## bare W(110) surface, surface W atom (bonded to 10 W, and to C and O of the adsorbate; 0.2 Å above the adsorbate-free surface's top heavy atom; one of 2 alike) beside reacted acetic acid (split into C2H4O (on W) and O (on W)), adsorption density 0.88 nm⁻²
PBEsol ΔSCF on r2SCAN+rVV10 geometries results
remark: its lab check passed, but had no case like this; other products may be lower
binding energy E$_{b}$ of the tungsten 4f7/2 level with respect to the Fermi energy after calibration to one experimental line: 31.40 eV
W 4f7/2 core-level shift with respect to the substrate line: 0.01 eV